Q: What does RPBE//r2SCAN+rVV10 give for the etch step (*Si)2(*SiH)SiH + NH3(g) → (*Si)2SiH(NH2) + *SiH2 (NH3 breaking the Si-Si dimer bond) on H-terminated Si(100)-(2×1), one H per dimer atom (1.18 nm² cell) (remark: not checked against measurements)?
A: The binding energy of the reactant on the surface before reaction (negative if bound) is 0.10 eV and the reaction energy relative to the separated reactants is 0.23 eV.